DFT results

* orthorhombic (Pca2_1) HfO2(111) ferroelectric capacitor with N-terminated MoN(0001) electrodes at zero bias, 6 cation layers, mismatch taken up by straining the NiAs-type MoN, abrupt interfaces, no domain walls, P = 0 taken at cubic fluorite: TASK on r²SCAN+rVV10 geometries (remark: not checked against measurements; the electrode is strained by up to 5.9%; an electrode reconstructed) through-thickness electric field in the film (positive along P, negative against it) -1.9 MV/cm